Simulation summary

| compound | space group | method | remark | enthalpy of formation [eV per atom] |
|---|---|---|---|---|
| TaWSe4 | P-6m2 | DFT (PBEsol) | doubtful: it includes the strain energy of another functional's geometry | -0.65 |
| InBN2 | P3m1 | PET-OMat-S (machine-learned potential) | - | 0.14 |
| InGa2P3 | P3m1 | PET-OMAD-S (machine-learned potential) | - | -0.31 |
| Ta2Nb2VN5 | C2/m | DFT (r2SCAN) | doubtful: it includes the strain energy of another functional's geometry | -1.11 |